According to r2SCAN+rVV10, RbDy2CuS4 [Cmcm] has a ρ of 5.46 g cm⁻³ and a formation energy with respect to competing phases of -31 meV atom⁻¹.

According to evGW0 from r2SCAN, CS6Si4 [F-43m, no. 216] has a minimum direct band gap (evGW0) of 3.10 eV.

At the r²SCAN level, ScMnP [P4/nmm] shows a total magnetic moment per atom of 1.00 μB per atom.

At the r²SCAN level, the lithium metaantimonate(012) surface [Pnna, no. 52] shows a surface energy σ of 1.29 J m-2.

At the r²SCAN level, the Pd-Tl compound Pd3Tl [P63/mmc, no. 194] shows a ΔEf of -0.22 eV atom⁻¹.

At the r2SCAN+rVV10 level, ZrTiFeNiSb2 [I212121] shows a total magnetic moment per atom of 0.00 μB per atom.

At the r2SCAN+U+rVV10 level, MoO7Si2 [P2/c, no. 13] shows a calculated direct band gap of 2.85 eV.

According to r2SCAN+rVV10, Dy2F2N [P-3m1, no. 164] has a ρ of 9.17 g cm⁻³, a formation energy with respect to competing phases of 97 meV atom⁻¹ and a N(EF) of 0.22 per eV per atom.

According to r2SCAN+rVV10, the (001) facet of magnesium cadmium indium iodide MgCdIn2I6 [P21/m, no. 11] has a surface energy σ of 0.17 J m-2.

At the r²SCAN level, Zn3Be4O7 [P63] shows a ρ of 4.69 g cm⁻³, a formation energy with respect to competing phases of 61 meV atom⁻¹ and an E_coh of 5.16 eV atom⁻¹.

According to r2SCAN+U, the Mn3O25P6Si2(0001) surface [R-3, no. 148] (on: anion) has an anion-site adsorption energy of CH3 of -1.64 eV.

According to r²SCAN, the calcium hafnium oxide CaHf4O9 [P1, no. 1] (spin-paired calculation) has a V/N of 11.9 Å³/atom.

According to r²SCAN, calcium ethanedioate [Pmna, no. 53] has a self-trapped hole level depth of 3.25 eV and an EST (hole) of 1.29 eV.

At the r2SCAN+rVV10 level, the (201) surface of Pb4Pt3Sn5O24 [P2] shows a VBM depth below vacuum of 6.92 eV.

According to r²SCAN, Sr7CdO8 [Fm-3m] has a ρ of 5.33 g cm⁻³ and an E_coh of 5.02 eV atom⁻¹.

According to r²SCAN, B2KO6V [Cmc21, no. 36] has a V/N of 13.5 Å³/atom.

According to r²SCAN, Li3Zr6O2 [P-3m1] has a total magnetic moment per atom of 0.00 μB per atom.

At the HSE06 level, the tin tantalum niobium sulfide Sn3Ta2NbS6 [P63, no. 173] shows a calculated energy band gap of 0.00 eV.

According to r²SCAN, the rubidium sodium tantalum oxide RbNaTa2O6 [P4/mmm, no. 123] has a V/N of 12.7 Å³/atom.

According to r2SCAN+rVV10, the Rb4Sb3Sc3Se8(11-20) surface [P-3m1, no. 164] has a surface energy σ of 0.48 J m-2.

At the r²SCAN level, the (0001) facet of titanium mercury nitride Ti2Hg4N [P-3m1, no. 164] shows a surface energy σ of 0.32 J m-2.

According to RPBE, the (010) facet of tantalum nickel telluride TaNi2Te2 [Pnma, no. 62] has a hydrogen adsorption energy calculated with the RPBE functional of -0.41 eV, a sulfur adsorption energy calculated with the RPBE functional of -1.50 eV and a difference in energy of adsorption (H minus S) at the GGA-RPBE level of 1.09 eV.

At the r²SCAN level, BBeCo47Si23 [Pm, no. 6] shows a G of 111 GPa and an E of 288 GPa.

According to GGA-PBEsol, BGe2Pt4Si [P21, no. 4] has a compression modulus of 163 GPa.